Task: estimate the HSE06 with spin-orbit coupling result for Rb2GeF6 (space group P63mc).
Answer: calculated energy band gap 8.8 eV

Q: What does r²SCAN give for Mg4CdSe5 (space group I-4) (temperature: 300)?
A: The highest principal lattice thermal conductivity (LTC) at 300 K from an r2SCAN phonon BTE calculation is 8.26 W/(m K), the mean κ_lat at 300 K with no phonon–isotope scattering (r2SCAN phonon BTE) is 8.23 W/(m K), the four-phonon contribution to the total scattering rate of heat-carrying phonons at 300 K (BTE, r2SCAN) is 12.8 %, the cutoff MFP giving half of the total lattice thermal conductivity at 300 K by the BTE with the r2SCAN meta-GGA is 151.4 nm, the κ_lat along the a axis at 300 K from the phonon Boltzmann equation in r2SCAN is 8.26 W/(m K) and the b-axis lattice thermal conductivity at 300 K from the Boltzmann transport equation with r2SCAN is 8.26 W/(m K).